DFT results

| Compound | Case | Method | Remark | Shortest Zr–O bond length [Å] | Maximum Zr–O bond length [Å] | Bond length between surface Zr and adsorbate N [Å] |
|---|---|---|---|---|---|---|
| hydroxylated m-ZrO2(-111) slab with 4.5 bridge-bonded OH per nm² of surface | surface Zr atom (bonded to 6 O, and to N of the adsorbate; 1.4 Å below the adsorbate-free surface's top heavy atom; one of 2 alike) beside intact adsorbed Ti(NMe2)4, coverage 0.75 × 10¹⁴ cm⁻² | r2SCAN+rVV10 | a bond of the surface opens | 2.02 | 2.36 | 2.38 |